{"formula": "Rb3GaO3", "sg": "C2/m", "xc": "GGA-PBE", "V/N [Å³/atom]": 21}
{"formula": "In2PAs", "sg": "R3m", "xc": "GGA-PBEsol", "ΔE_f [eV atom⁻¹]": -0.2}
{"formula": "α-AlF3", "sg": "R-3c", "case": "at 2 GPa", "xc": "GGA-PBE", "electron band mass [m₀]": 0.54}
{"formula": "Y2CdSe4", "sg": "P3m1", "xc": "GGA-PBEsol", "electron band mass [m₀]": 0.77}
{"formula": "AlN", "sg": "P63/mmc", "case": "initial structure: NiAs type", "xc": "GW (G₀W₀@PBE)", "theoretical E_gap [eV]": 6.0, "measured": "AlN (wurtzite, P63mc): band gap 6.23 eV"}
{"formula": "Al4P3As", "sg": "Amm2", "case": "-2.4% biaxial strain in the (001) plane", "xc": "DFT-LDA", "cell parameter a [angstrom]": 3.791, "unit-cell parameter b [angstrom]": 7.582, "lattice parameter c [angstrom]": 11.25, "density [g cm⁻³]": 2.833, "average nearest-neighbor distance ⟨d_NN⟩ [angstrom]": 2.349, "shortest center-to-vertex distance in the As coordination polyhedron [angstrom]": 2.394}
{"formula": "SnPtS3Se", "sg": "P3m1", "case": "+0.8% biaxial strain in the (0001) plane", "xc": "PBE+D3(BJ)", "theoretical minimum vertical band gap [eV]": 1.155}
{"formula": "Li4H3O3I", "sg": "P21/m", "xc": "MACE-MPA-0 (machine-learned potential)", "B_0 [GPa]": 19}
{"formula": "Sn3TeSe5", "sg": "P3m1", "case": "in the Pt3TeSe5 lattice", "xc": "r2SCAN+rVV10", "remark": "doubtful: it relaxed to a cell whose proportions differ from the given one's by over 8%", "density of states within about 0.2 eV of the Fermi energy [states/eV per atom]": 0.193}
{"formula": "red HgI2", "case": "+2.4% biaxial strain parallel to (001), zero out-of-plane strain", "xc": "PBEsol0", "theoretical minimum vertical band gap [eV]": 2.555, "measured": "unstrained HgI2 (tetragonal, P42/nmc): band gap 2.2 eV"}
{"formula": "CsCl-type LiF", "xc": "B3LYP", "theoretical E_gap [eV]": 10.6, "measured": "LiF (rock salt, Fm-3m): band gap 13.7 eV (mostly low-temperature values)"}
{"formula": "FeSe", "sg": "R-3m", "case": "in the MnSe lattice", "xc": "GGA-PBEsol", "theoretical E_gap [eV]": 0.0}
{"formula": "alpha-LiFeO2-type LiInO2", "case": "ε_[001] = +2%, uniaxial", "xc": "DFT-LDA", "theoretical minimum vertical band gap [eV]": 2.724}
{"formula": "ordered CrICl0.5Br1.5", "case": "isolated sheet, strained +1% along both in-plane axes", "xc": "HSE", "theoretical E_gap [eV]": 2.6}
{"formula": "Sn2TiSiO8", "sg": "I-4m2", "xc": "PBE+U", "electron band mass [m₀]": 0.38}
{"formula": "NbTaRuCo5", "sg": "Pmm2", "xc": "GGA-PBEsol", "density of states within about 0.2 eV of the Fermi energy [states/eV per atom]": 1.007}
{"formula": "NbSSe", "case": "isolated sheet", "xc": "r²SCAN", "density of states within about 0.2 eV of the Fermi energy [states/eV per atom]": 0.922}
{"formula": "AuCuSn2", "sg": "P-3m1", "xc": "DFT-LDA", "remark": "without LO-TO splitting", "highest phonon wavenumber at q = 0 (without LO–TO splitting) [cm⁻¹]": 218}
{"formula": "GaN", "xc": "Stillinger-Weber (force field)", "B_0 [GPa]": 206, "measured": "bulk modulus 187 GPa (wurtzite, high-pressure X-ray diffraction)"}
{"formula": "CaZnTe2", "sg": "R-3m", "xc": "vdW-DF-cx", "θ_D from the mean sound velocity [K]": 218.2}
{"formula": "InHgO", "sg": "Cmme", "xc": "DFT-LDA", "remark": "doubtful: it includes the strain energy of another functional's geometry", "ΔE_f [eV atom⁻¹]": -0.3}
{"formula": "In2ScAlO6", "sg": "P-6m2", "xc": "GGA-PBEsol", "ΔE_f [eV atom⁻¹]": -2.4}
{"formula": "ordered Mg0.125Cd0.875Se0.375Te0.625", "sg": "Cm", "case": "ε_[010] = +0.5%, uniaxial", "xc": "GGA-PBE", "longest Mg–neighbour distance in the first coordination sphere [angstrom]": 2.857, "⟨ε_⊥⟩ [%]": -0.167}
{"formula": "AgCrO2", "sg": "C2/m", "case": "biaxial ε_∥ = +1.5%, (010) plane", "xc": "GGA-PBEsol", "longest Cr–neighbour distance in the first coordination sphere [angstrom]": 1.989, "lattice strain perpendicular to the (010) planes [%]": -1.051}